{"compound": "ordered W₀.₇₅Mo₀.₂₅Si₂", "space_group": "P2/m", "system": "indium dopant on a silicon site (site 1 of 4), dopant: In, 12.5%", "method": "r2SCAN", "near-Fermi-level density of states (DOS, window half-width ≈ 0.4 eV) [states/eV per atom]": 0.235}
{"compound": "MnZnSe2", "space_group": "P3m1", "method": "PBE", "highest spin magnetic moment among all atomic sites [μ_B]": 4.274}
{"compound": "ordered In₀.₂Ga₀.₈P", "space_group": "Cm", "method": "PBEsol", "remark": "doubtful", "conduction-band effective mass [m0]": 0.30}
{"compound": "TiMo₃N₄", "space_group": "P6̄m2", "system": "neutral nitrogen vacancy defect (next to 6 Mo), (0001) biaxial strain ε = +1.5%, 32-atom cell, relative to the pure elements", "method": "MACE-MPA-0 (machine-learned potential)", "E_f [eV]": 1.42}